First-principles data

| compound | case | method | remark | result |
|---|---|---|---|---|
| clean 4H-SiC(11-20) surface | Br atom (bonded to Si of the surface) of reacted HBr (split into Br (on Si) and H (on C)), coverage 0.93 × 10¹⁴ cm⁻² | PBEsol ΔSCF on r2SCAN+rVV10 geometries | not checked against measurements; other products may be lower | Br 3d5/2 binding energy shift relative to Br bonded to H in gas-phase HBr -3.14 eV |
| hydroxylated monoclinic HfO2(-111) surface (2.3 terminal OH/nm², 2.3 bridging OH/nm²) | Br atom (bonded to Si) of intact adsorbed SiBr4, coverage 0.76 × 10¹⁴ cm⁻² | r2SCAN ΔSCF on r2SCAN+rVV10 geometries | not checked against measurements; partly dissociated, with a bond stretched by over 18%; at best metastable, as a reacted form is lower | Br 3d5/2 binding energy shift relative to Br bonded to Si in gas-phase SiBr4 -2.71 eV; Br 3d5/2 CLS in the initial-state approximation, relative to Br bonded to Si in isolated SiBr4 molecules -1.56 eV; screening contribution to the Br 3d5/2 binding energy shift with respect to Br bound to Si in gaseous SiBr4 -1.15 eV |